Computed values

We ran r2SCAN+rVV10 on the reaction GeH4(g) → GeH3* + H* (dissociative adsorption; GeH3 goes to the N atom and H to the Ga atom) at two top atoms that face each other across a trough (bare Ga and bare N) on bare GaN(10-10) surface (surface cell area 1.32 nm²) (remark: not checked against measurements) and found that its adsorption energy before reaction (negative if bound) is -0.50 eV, its energy of the product relative to the separated reactants is -1.36 eV and its E(product, best site found) − E(separated reactants) is -1.79 eV.
We ran HSE06 on r2SCAN geometries on a Zn atom (neighbours O at 1.90, 1.99, 2.04 and 2.04 Å; nearest metal Ga at 2.62 Å; 2.44 Å from the defect) at interstitial H (charge +1; as a hydroxyl; nearest metals Zn at 2.4 Å, Zn at 2.6 Å, Zn at 2.8 Å, Ga at 2.9 Å and In at 3.0 Å) in a-In–Ga–Zn–O with cation ratio In:Ga:Zn = 1:1:2 (remark: such values missed their lab check; a learned potential made the glass; includes a lasting rearrangement of the glass) and found that its ⁶⁷Zn quadrupole coupling C_Q (eQV_zz/h) is -21.3 MHz and its quadrupole asymmetry parameter η is 0.72.
We ran hybrid DFT (HSE06) on the point defect C_N in Si2N2O (disilicon dinitride oxide) (Cmc21, orthorhombic) (net magnetization 1 μB (q = 0), 0 μB (q = -1)) (remark: such barriers missed their lab check, and real ones can be far lower) and found that its classical electron capture barrier at charge 0 from the configuration coordinate diagram is 2.38 eV, its Marcus barrier for electron capture in charge state 0 is 2.27 eV, its classical h⁺ capture barrier (CCD curve crossing, q_initial = -1) is 0.85 eV and its Marcus-theory energy barrier to hole capture, initial charge -1 is 0.74 eV.
We ran PBEsol on HSE06 geometries on N_O–H_i in bixbyite yttrium sesquioxide (charge -1, spin 1/2, about C1 symmetry, nucleus: Y with 6 O at 2.27 to 2.35 Å, 3.76 Å from the atom with the most spin) (remark: hardly checked against measurements for such a metal; this charge is never the stable one; the orbital term is left out, and may be large; the isotropic part lacks core polarization) and found that its isotropic part of the ⁸⁹Y hyperfine tensor is -37.9 MHz and its A_dip(⁸⁹Y) (A∥ = A_iso + 2A_dip) is -1.40 MHz.
When the etch step (*Si)2(*SiH)Si• + SF4(g) → (*Si)2(*SiH)SiF + SF3(g) (the dangling bond taking F from SF4) on (2×1) Si(100) with one hydrogen atom chemisorbed on each atom of the surface dimers (1.18 nm² supercell) is calculated with transition-state theory on RPBE//r2SCAN+rVV10 (remark: r2SCAN+rVV10 missed its lab check on barriers; semilocal DFT tends to lower or remove radicals' barriers), the common logarithm of the rate in s⁻¹ per empty site for crossing the barrier from the gas at 1 Torr and 25 °C is -6.5, the common logarithm of the rate in s⁻¹ per empty site for crossing the barrier from the gas at 1 Torr and 250 °C is -3.0 and the common logarithm of the rate in s⁻¹ per empty site for crossing the barrier from the gas at 1 Torr and 600 °C is -0.8.
We ran DFT (r2SCAN) on a Zn atom (bonded to 4 O; 3.08 Å from the defect) at an O vacancy (charge 0; the missing O was bonded to 3 Ga; nearest metals Ga at 1.4 Å, Ga at 1.6 Å, Ga at 2.0 Å, Ga at 2.8 Å and Zn at 3.1 Å) in amorphous Ga-Zn oxide (Ga:Zn = 5:1) (remark: such values missed their lab check; a learned potential made the glass) and found that its ⁶⁷Zn quadrupole coupling C_Q (eQV_zz/h) is -25.8 MHz and its quadrupole asymmetry parameter η is 0.56.
When a C atom (in C5H8InO3; bonded to O and 2 C; one of 2 alike) of the adsorbed product of the step O-In(acac)2* + H2O → O-In(OH)(acac)* + Hacac (earlier: In(acac)3 binds at O-H and loses acac as Hacac) on amorphous InGaZnO4 surface at a coverage of 6.9 OH per nm² (adsorption density 0.86 nm⁻²) is calculated with r2SCAN+rVV10 (remark: one small patch, and a learned potential made the glass; the surface is metastable, as it has a lower form; the product may have lower forms), the perpendicular height above the outermost heavy atom of the adsorbate-free substrate is 1.5 Å.
We ran DFT (r2SCAN) on Sn diffusing by the vacancy mechanism in ZrSi2 (zirconium disilicide) (Cmcm, orthorhombic) (Si-site substitution with a V_Si partner, c < a < b setting) and found that its net Bader charge of the Sn atom in the transition state is -0.27 e, its transition-state tin magnetic moment is 0 μ_B, its V_rel (saddle point) is 6.8 Å^3, its minimum Sn-Si distance at the transition state is 2.71 Å and its minimum Sn-Zr distance at the transition state is 2.86 Å.
When the reaction MoCp2Cl2* → Mo(cyclo[CCHCHCHCH])CpCl2* + H* on Mo(110) precovered with 1.7 (Cp) per nm² (1.75 nm² surface supercell) is calculated with RPBE//rev-vdW-DF2 (remark: an adsorbed state may be short-lived; the barrier may be too low, as DFT didn't follow the whole path), the transition-state energy relative to the adsorbed reactant is 0.54 eV.
When an In atom (bonded to 5 O at 2.01 to 2.35 Å) in amorphous In-Ga-Zn oxide (In:Ga:Zn = 3:2:1) (defect-free, quenched sample 8) is calculated with HSE06 on r2SCAN geometries (remark: such values missed their lab check, which had only other elements; a learned potential made the glass), the nuclear quadrupole interaction constant C_Q(¹¹⁵In) is -318 MHz.
When La_Zr–Nb_Zr in baddeleyite (zirconium(IV) oxide) (most stable geometry for each charge state) is calculated with DD-r2SCAN (remark: not checked against measurements), the Ω_rel for q = -1 with E_F at the valence-band maximum is 11.2 Å^3 and the ΔV_rel (q = -1, E_F = E_C) is 10.9 Å^3.
When a Zr atom (in C12H33N4Zr; bonded to 4 N, and to O of the surface) of reacted Zr(NEtMe)4 (turned into C12H33N4Zr (with H from the slab, on O)) on amorphous Al2O3 surface at a coverage of 7.2 OH per nm² (adsorption density 0.45 nm⁻²) is calculated with r2SCAN on r2SCAN+rVV10 geometries (remark: one small patch, and a learned potential made the glass; the surface is metastable, as it has a lower form; other products may be lower), the Bader effective charge of zirconium in the ground state is 2.40 e, the final-state Bader charge of Zr, including the core-hole charge is 2.31 e and the adsorbate Bader electron gain in the core-hole state (overstates charge transfer) is 0.12.
We ran RPBE on r2SCAN geometries on Cu diffusing by the vacancy mechanism in Ag (metallic silver) (Fm-3m, cubic) (substitutional on the Ag site, paired with V_Ag) (remark: not checked against measurements) and found that its migration energy for three-dimensional diffusion is 0.56 eV, its maximum saddle-point energy of the dopant-moving jumps, with the lowest dopant–vacancy pair as zero is 0.56 eV and its impurity–vacancy binding energy (positive if attractive) is 0.01 eV.
We ran r2SCAN+rVV10 on the reaction Cl(g) + H* → HCl(g) (abstraction by a radical) at a surface C atom on H-terminated 4H-SiC(000-1) (0.98 nm² surface cell) (remark: its k-points omit Γ, so the gap may be too wide) and found that its computed E_LUMO − E_HOMO of the thin slab before the step (surface states counted) is 3.24 eV and its computed thin-slab band gap with surface states for the product surface after any gaseous product has desorbed is 1.29 eV.
When Ru on Al's site in MgAl2O4 spinel (Fd-3m) is calculated with hybrid DFT (HSE06), the r_min(Ru–O), charge state q = -1 is 2.11 Å and the ruthenium displacement from the lattice site in the -1 charge state is 0.00 Å.
We ran DD-r2SCAN on Sn on Si's site next to interstitial Na in α-quartz SiO2 (P3221) (in its lowest form at each charge) (remark: not checked against measurements) and found that its E(0/+1) - E_VBM is 6.69 eV.
When the aqueous cleavage of the Si-N bond of Si(OH)3-N(CH3)SiH3 (a cluster model of SiCN) by HF (3 further explicit waters, etchant at 1 mol/L, associative path) is calculated with ωB97M-V/C-PCM//B3LYP-D4 (remark: this method missed its lab check), the Gibbs energy change ΔG for forming the prereaction complex from the separated reactants at 25 °C is 26.2 kJ mol⁻¹, the relative Gibbs energy of TS1 (Si-F formation, 25 °C, separated reactants taken as zero) is 38.1 kJ mol⁻¹, the free energy of the adduct intermediate relative to the isolated reactants at 25 °C is -18.2 kJ mol⁻¹, the ΔG of TS2 vs. separated reactants (Si–N cleavage, 25 °C) is -3.4 kJ mol⁻¹ and the free energy of the product complex with respect to the isolated reactants at 25 °C is -37.5 kJ mol⁻¹.
When an ordered monolayer of the amine C10H6F17N (R-NH2 → RNH2*, R = 1H,1H,2H,2H-perfluorodecyl) on bare Ti(0001) (2.25 molecules per nm², 1 per cell) is calculated with rev-vdW-DF2 (remark: not checked against measurements; r2SCAN+rVV10's magnetism here may be an artefact; without spin, though the layer may be magnetic), the per-molecule reaction energy ΔE_r (from the uncoated surface and gaseous reactant, ΔE_r < 0 favorable) is -1.81 eV and the reaction energy per unit area relative to the uncoated surface and gas-phase molecules (negative = favorable) is -4.1 eV/nm².
When interstitial H near the interface of amorphous La2O3 on amorphous HfO2 (0.7 Å into the amorphous La2O3 from interface 1, bonded to 1 O at charge +1, bonded to 1 Hf + 2 La at charge -1) is calculated with hybrid DFT (HSE06) (remark: one site in one model; not converged with the cell's size; its depth differs with its charge; this method missed its lab check; includes rebonding), the configuration coordinate displacement ΔQ for the +1/-1 transition is 20.3 amu^½ Å.
We ran DFT (r2SCAN) on decohesion between adjacent (110) planes in SrF2 (strontium difluoride) (Fm-3m, cubic) (CaF2-type) (remark: this method missed its lab check; leaves out plastic flow and lattice trapping) and found that its lowest mode-I Griffith critical stress intensity K_G among all crack-front directions is 0.342 MPa m^0.5 and its highest mode-I Griffith critical stress intensity K_G among all crack-front directions is 0.348 MPa m^0.5.
We ran r2SCAN+rVV10 on the reaction 1/2 Cl2(g) → Cl(surface) on rearranged form of bare β-Si3N4(0001), after adsorbing 2.7 Cl per nm² (1.50 nm² cell) (remark: not checked against measurements; a rebuilt layer, which a real surface needn't reach; its edge-sharing tetrahedra may be unusually reactive) and found that its mean differential reaction energy over the range from zero to this coverage is -2.35 eV.
When the reaction In-O + NH3 → In-NH2 + H-O of one molecule with one In-O bond in amorphous In2O3 network (one representative scissile bond (2.16 Å), attacked In centre bound to 6 O, leaving-group O bound to 4 In at 100°, 110° and 127° to the scissile bond) is calculated with r2SCAN+rVV10 (remark: not checked against measurements; a learned potential made the glass; other bonds change too; the search is unsure in glasses with a metal), the energy of the pre-reaction complex relative to the gas-phase molecule and the bare glass is 2.10 eV.
When the etch step F2(g) → F (on a further Si) + F (on the site's own Si), with the surface's Ge-Si and Si-Ge parted (the first reaction of F2 near the Si-Si back bond of (*Ge)(*Si)SiF2; once the site has reacted with 1 F2) on F/Si0.5Ge0.5(100)-(2×1) at a coverage of one F on each dimer atom (at a site with one Si that starts bonded to F at 1.59, F at 1.59, Si at 2.34 and Ge at 2.38 Å, 1.22 nm² cell) is calculated with rev-vdW-DF2//r2SCAN+rVV10 (remark: not checked against measurements; one random arrangement of the alloy), the reactant adsorption energy (negative if bound) is -0.13 eV and the E(product) − E(separated reactants) is -6.93 eV.
We ran ωB97M-V/C-PCM//B3LYP-D4 on the aqueous cleavage of the Si-O bond of Si(OSiH3)2(O⁻)-OSiH3 (a cluster model of SiO2 in an alkali) by water (helped by H3PO4) (3 additional explicit water molecules, 1 M etchant, associative mechanism) (remark: this method missed its lab check; the change with temperature is unreliable) and found that its log10 of the Eyring rate constant per bond (s⁻¹) at 80 °C and 1 M etchant is 4.8 and its log10 of the Eyring rate constant per bond (s⁻¹) at 160 °C and 1 M etchant is 6.0.
We ran collision-limit rate theory on ωB97M-V//ωB97X-D3(BJ) on the gas-phase protolysis InCl2F + HF → InClF2 + HCl (remark: this method missed its lab check on rates; no saddle was found, and the real rate may be far lower) and found that its upper bound on log10(k_∞/cm³ molecule⁻¹ s⁻¹) at 100 °C is -17.0, its upper bound on log10(k_∞/cm³ molecule⁻¹ s⁻¹) at 200 °C is -15.3, its upper bound on log10(k_∞/cm³ molecule⁻¹ s⁻¹) at 300 °C is -14.2 and its upper bound on log10(k_∞/cm³ molecule⁻¹ s⁻¹) at 400 °C is -13.4.
We ran r2SCAN-D4//rev-vdW-DF2 on solid Os(C5Me5)(C6H9O) (C6H9O has SMILES C=C(C)C=C(C)[O-]) (molecular crystal, space group P212121, 4 formula units per primitive cell, hypothetical, built from the Ru analogue's crystal structure with Ru swapped out) (remark: the same calculation in rev-vdW-DF2 missed its lab check on differences between like compounds) and found that its static energy of sublimation ΔE_sub, phonons and molecular vibrations excluded is 104.1 kJ mol⁻¹, its sublimation enthalpy at 298 K, estimated as the static lattice energy magnitude minus 2RT is 99.2 kJ mol⁻¹ and its D4 London dispersion contribution to the sublimation energy (no vibrations) is 66.1 kJ mol⁻¹.
We ran r2SCAN on HSE06 geometries on Cu on Zn's site next to Ga on Zn's site in wurtzite ZnO (P63mc) (charge +1, spin 1/2, about C1 symmetry, nucleus: O with 1 Cu at 1.92 Å and 3 Zn at 1.96 to 2.00 Å, 1.92 Å from the atom with the most spin) (remark: in a test radical the isotropic part was over 25% off the all-electron value) and found that its isotropic ¹⁷O hyperfine constant A_iso is -16.7 MHz and its ¹⁷O dipolar hyperfine coupling T (A∥ = a_iso + 2T) is -12.4 MHz.
We ran RPBE ΔSCF on r2SCAN+rVV10 geometries on a surface Co atom (bonded to H and 9 Co, and to C of the adsorbate; level with the adsorbate-free surface's top heavy atom; one of 2 alike) beside intact adsorbed MgCp2 on bare Co(0001) (coverage 1.19 per nm²) (remark: its lab check passed, but had no case like this; partly dissociated, with a bond stretched by over 18%; at best metastable, as a reacted form is lower; about the mean of a spin-split line) and found that its Co 2p3/2 core-level shift with respect to the substrate line is -0.16 eV.
We ran r2SCAN+rVV10 with HSE06 band edges on the point defect Pb_Ge in Ge4Se3S (P-1, triclinic) (ordered alloy, 2i site with mixed 1 S / 2 Se coordination, mean neighbour distance 2.53 Å, growth regime giving the lowest formation energy, Pb and Ge chemical potentials of -0.92 and 0 eV referenced to the elemental phases) (remark: not checked against measurements) and found that its formation energy in the 0 charge state with the Fermi level at the valence band maximum is 0.16 eV and its defect formation energy with E_F halfway between the VBM and CBM is 0.16 eV.
When cation-deficient wurtzite Zn0.67Mg0.33O with 2.08% of cation sites vacant to compensate Ga on 4.17% of cation sites (zero pressure, one Zn29Mg16Ga2O48 SQS, single-domain state) is calculated with DFT (r2SCAN) (remark: not checked against measurements), the stiffness tensor element c11 is 198 GPa, the stiffness tensor element c12 is 113 GPa, the stiffness tensor element c13 is 98 GPa, the stiffness tensor element c33 is 180 GPa and the stiffness tensor element c44 is 43 GPa.
We ran r2SCAN-D4/SMD//B3LYP-D4 on the aqueous cleavage of the Si-N bond of SiF3-NHSiH3 (a cluster model of silicon nitride) by HF2⁻ (4 further explicit waters, etchant at 1 mol/L, associative path) (remark: this method missed its lab check; the change with temperature is unreliable; ωB97M-V's Si-N barriers are far below those from measured etch rates) and found that its log10 of the Eyring rate constant per bond (s⁻¹) at 80 °C and 1 M etchant is 7.9.
We ran r2SCAN ΔSCF on r2SCAN+rVV10 geometries on an F atom (in F5W; bonded to W; F-W 1.88 Å; one of 4 alike) of the adsorbed product of the step S-H* + WF6 → S-WF5* + HF on Ge(100)-(2×1), with one SH and one H on each dimer, and every SH on the same side of the row (coverage 0.78 per nm²) (remark: not checked against measurements; the product may have lower forms; less sure, as electrons probably drifted into a level that the hole pulls down) and found that its F 1s binding energy minus that of F bonded to W in gaseous WF6 is -3.31 eV and its final-state contribution to the F 1s core-level shift relative to F bonded to W in gas-phase WF6 is -2.30 eV.